First-principles data

Calculations on tetragonal AlGaAs2(100) [zincblende (110)] with a tetragonal zinc tin phosphide (110) overlayer with r²SCAN+rVV10 (remark: not checked against measurements) yield a hole barrier from ZnSnP2 into AlGaAs2 of -0.03 eV and an electron barrier from AlGaAs2 into ZnSnP2 of -0.11 eV.
Calculations on monoclinic Ba2Bi2O5(100) with a tetragonal zirconia(101) overlayer with r²SCAN+rVV10 with HSE06 band edges yield a hole barrier from ZrO2 into Ba2Bi2O5 of -1.57 eV and an electron barrier from Ba2Bi2O5 into ZrO2 of 1.39 eV.